DFT results

We ran r²SCANh on RaBa16Bi7In7UO48 [P1] and found that its magnetic moment per atom is 0.00 μB per atom.

We ran DFT-r2SCAN on Cu15TaNb4S20 [R3m] and found that its magnetic moment per atom is 0.00 μB per atom.